Simulation summary

Crystal	Symmetry	Functional	Density of states within about 0.4 eV of the Fermi level [states/eV per atom]
SbSO	I4/mmm	WC	0.124